Q: What does HSE06 give for BaLa2F8 in C2/m?
A: The wavenumber of the most intense infrared band (HSE06) is 234 cm-1, the HSE06 IIR of the most intense line is 900 km/mol per formula unit, the volume-normalized sum of all IR mode intensities calculated with HSE06 is 17.71 km/mol per Å³, the HSE06 IR intensity ratio I_max/ΣI is 29 % and the ω_max(Γ) in HSE06 without LO-TO splitting is 414 cm-1.

Q: What does HSE06 give for Gd2O2(CO3) in Cmcm?
A: The wavenumber of the most intense infrared band (HSE06) is 1515 cm-1, the HSE06 IIR of the most intense line is 2041 km/mol per formula unit, the volume-normalized sum of all IR mode intensities calculated with HSE06 is 68.46 km/mol per Å³, the HSE06 IR intensity ratio I_max/ΣI is 29 % and the ω_max(Γ) in HSE06 without LO-TO splitting is 1613 cm-1.

Task: estimate the HSE06 result for Hf2ZrN4 in Cmcm.
Answer: wavenumber of the most intense infrared band (HSE06) 281 cm-1, HSE06 IIR of the most intense line 6662 km/mol per formula unit, volume-normalized sum of all IR mode intensities calculated with HSE06 197.78 km/mol per Å³, HSE06 IR intensity ratio I_max/ΣI 40 % and ω_max(Γ) in HSE06 without LO-TO splitting 728 cm-1

Task: estimate the HSE06 result for α-strontium metasilicate.
Answer: wavenumber of the most intense infrared band (HSE06) 1053 cm-1, HSE06 IIR of the most intense line 793 km/mol per formula unit, volume-normalized sum of all IR mode intensities calculated with HSE06 39.91 km/mol per Å³, HSE06 IR intensity ratio I_max/ΣI 27 % and ω_max(Γ) in HSE06 without LO-TO splitting 1156 cm-1